With r²SCAN+rVV10, we obtain for a neutral Sc vacancy (14-fold site) in Sc3P (Pnma) (32-atom cell) a density of states within about 0.4 eV of the Fermi energy of 0.978 states/eV per atom. With revTPSS, we obtain for NiPd₂Si₄ (C2/m, monoclinic) a density of states within about 0.4 eV of the Fermi energy of 0.315 states/eV per atom. Calculations on Co replacing Ag (next to 4 Ag, 5 Al and 4 Cu) in Ag₃CuAl₃ (I4mm, tetragonal) (1 of 15 replaced) with DFT (r2SCAN) yield a density of states within about 0.4 eV of the Fermi energy of 0.247 states/eV per atom. With rVV10, we obtain for a neutral Se-on-Pd antisite (next to 6 Se) in Pd₃Se₄ (R-3m, rhombohedral) (supercell of 28 atoms) a density of states within about 0.4 eV of the Fermi energy of 0.484 states/eV per atom. With DFT (r2SCAN), we obtain for Ti replacing Ca in Ca₂AgGa₆Sn (C222, orthorhombic) (1 of 6 replaced) a density of states within about 0.4 eV of the Fermi energy of 0.315 states/eV per atom. With hybrid DFT (HSE06), we obtain for a neutral Ce vacancy (20-fold site) in CeNiB4 (I4/mmm) (24-atom cell) a density of states within about 0.4 eV of the Fermi energy of 0.364 states/eV per atom. With DFT (r2SCAN), we obtain for Sn replacing Ti (site 3 of 4) in HfTi₄C₂N₃ (R3m, rhombohedral) (1 of 16 replaced) a density of states within about 0.4 eV of the Fermi energy of 0.325 states/eV per atom. With r²SCAN+SOC, we obtain for Ta₆C₃N (R3, rhombohedral) a density of states within about 0.4 eV of the Fermi energy of 0.365 states/eV per atom. Calculations on AuCu3 (I4/mmm) with r²SCAN+SOC yield a density of states within about 0.4 eV of the Fermi energy of 0.288 states/eV per atom. Calculations on Hf replacing Lu in Lu₄NiGa₁₂ (Im-3m, cubic) (1 of 8 replaced) with r²SCAN-L yield a density of states within about 0.4 eV of the Fermi energy of 0.282 states/eV per atom. With TASK, we obtain for LaPd₂Al₄Si (P4/nmm, tetragonal) a density of states within about 0.4 eV of the Fermi energy of 0.301 states/eV per atom. Calculations on a neutral vacancy on the Hf sublattice (site 3 of 3) in Hf₆C₅ (R-3m, rhombohedral) (supercell of 33 atoms) with DFT (r2SCAN) yield a density of states within about 0.4 eV of the Fermi energy of 0.317 states/eV per atom. With DFT (r2SCAN), we obtain for Mo substituting for Cr in Cr2Hf2C3 (P-1) (1 in 10) a density of states within about 0.4 eV of the Fermi energy of 0.528 states/eV per atom. Calculations on Ca2Rh3CuSb4 (C222) with v2-sregTM yield a density of states within about 0.4 eV of the Fermi energy of 0.534 states/eV per atom. With SOGGA, we obtain for a neutral vacancy on the Al sublattice (site 2 of 2) in TiTaRu₄Al₂ (P4/mmm, tetragonal) (supercell of 32 atoms) a density of states within about 0.4 eV of the Fermi energy of 0.727 states/eV per atom. Calculations on Ta₁₂Cr (R-3m, rhombohedral) with DFT (PBEsol) yield a density of states within about 0.4 eV of the Fermi energy of 0.822 states/eV per atom. Calculations on Nb₂Fe₃Co (R-3m, rhombohedral) with DFT (r2SCAN) yield a density of states within about 0.4 eV of the Fermi energy of 0.976 states/eV per atom, a spin polarization near EF of 17.92 % and a largest local spin magnetic moment μ_spin of 2.635 μ_B. Calculations on Ta₃GeN (Cmcm, orthorhombic) with r²SCAN+SOC yield a density of states within about 0.4 eV of the Fermi energy of 0.400 states/eV per atom. With DFT (r2SCAN), we obtain for BaSbAs₂ (C2/m, monoclinic) a density of states within about 0.4 eV of the Fermi energy of 0.090 states/eV per atom. With HSEsol, we obtain for Ni₇GaP₂ (I4/mmm, tetragonal) a density of states within about 0.4 eV of the Fermi energy of 0.298 states/eV per atom. With DFT (r2SCAN), we obtain for a neutral vacancy on the Zr sublattice in ZrTi₂N₃ (I4/mmm, tetragonal) (supercell of 30 atoms) a density of states within about 0.4 eV of the Fermi energy of 0.331 states/eV per atom. With DFT (r2SCAN), we obtain for Pt₂Co₅Al₇ (P2/m, monoclinic) a density of states within about 0.4 eV of the Fermi energy of 0.316 states/eV per atom, a spin polarization near EF of 36.45 % and a largest local spin magnetic moment μ_spin of 0.879 μ_B. With r²SCAN+D3(BJ)-ATM, we obtain for a neutral Nb vacancy in Ta2Nb2VN5 (P-6m2) (40-atom cell) a density of states within about 0.4 eV of the Fermi energy of 0.209 states/eV per atom. With DFT (PBEsol), we obtain for Cu replacing Mg (14-fold site) in Mg₂Au₄AgZn (P4/mmm, tetragonal) (1 of 8 replaced) a density of states within about 0.4 eV of the Fermi energy of 0.283 states/eV per atom.